Simulation summary

crystal; system; functional; remark; rate of change of formation energy with (001) in-plane biaxial tensile strain at charge 0 [meV/%]; ∂E_form/∂ε for [100] uniaxial loading with free lateral relaxation, tensile strain positive, charge 0 [meV/%]
cassiterite (O2Sn); Ag substituting for Sn, lowest formation energy configuration for each q; DFT (r2SCAN); "the supercell may bias an open shell's anisotropy; not checked against measurements"; 49; 10